Computed values

HCl-dosed clean amorphous InGaZnO$_4$, 7.7 HCl/nm², recoil ejection of GaCl from the surface, kick along the outward normal to the group GaCl as a whole with ligands that it shared with its neighbours, which has 3 Ga-O, 1 Ga-Cl and 1 Cl-Zn bonds to the surface and whose Ga lies 4.11 Å below the highest atom, 1.16 nm² cell at 0 K, one trajectory after a recoil of 12.54 eV, the departing fragment being the kicked atoms with any ligands that hung on them, less any that have broken away by r2SCAN molecular dynamics (remark: may be off, as the trajectory didn't conserve energy well; a learned potential made the glass) → rise of the departing fragment (at 11.8 fs) 0.55 Å, rise of the departing fragment (at 23.8 fs) 1.05 Å, rise of the departing fragment (at 37.3 fs) 1.55 Å, rise of the departing fragment (at 50.8 fs) 2.00 Å, rise of the departing fragment (at 68.8 fs) 2.53 Å, rise of the departing fragment (at 87.68 fs) 3.02 Å
pristine Al(100) after an uptake of 9.4 F atoms nm⁻², recoil ejection of AlF from the surface, centre-of-mass kick of 10.63 eV on AlF along the outward normal, anchored by 4 Al-F bonds, Al 2.09 Å under the highest atom, 1.27 nm² cell, 0 K, one trajectory, fragment defined as the kicked atoms plus attached ligands, excluding any that came off by r2SCAN molecular dynamics (remark: may be off, as the trajectory didn't conserve energy well) → rise of the departing fragment (at 93.62 fs) 3.52 Å, rise of the departing fragment (at 117.09 fs) 4.02 Å, rise of the departing fragment (at 146.97 fs) 4.53 Å, rise of the departing fragment (at 177.29 fs) 5.03 Å, rise of the departing fragment (at 209.41 fs) 5.52 Å, rise of the departing fragment (at 268.2 fs) 6.01 Å
amorphous HfO$_2$ surface with 6.7 OH per square nanometre, recoil ejection of Hf(OH) from the surface, centre-of-mass kick of 14.71 eV on Hf(OH) along the outward normal, anchored by 6 Hf-O bonds, Hf 2.22 Å under the highest atom, 1.19 nm² cell, 0 K, one trajectory, fragment defined as the kicked atoms plus attached ligands, excluding any that came off by r2SCAN molecular dynamics (remark: may be off, as the trajectory didn't conserve energy well; a learned potential made the glass) → rise of the departing fragment (at 146.52 fs) 3.51 Å, rise of the departing fragment (at 181.93 fs) 4.00 Å, rise of the departing fragment (at 214.24 fs) 4.51 Å, rise of the departing fragment (at 248.78 fs) 5.02 Å